When the reaction C8H17S* → C8H16 + SH* at a full inhibitor layer of 1-octanethiol (bound by OctSH + OH* → C8H17S* + H2O; 4.5 per nm²) on amorphous Al2O3 with 7.2 OH/nm² (1.11 nm² surface unit cell) is calculated with r²SCAN+rVV10 (remark: one patch of a glass that a learned potential made; the slab has a lower form), the dTS(H–S) of the bond formed in the reaction is 2.21 Å, the S–C separation at the saddle point for the bond that breaks is 2.80 Å, the C–H separation at the saddle point for the bond that breaks is 1.24 Å and the lower bound on the imaginary frequency of the transition state is 881 1/cm.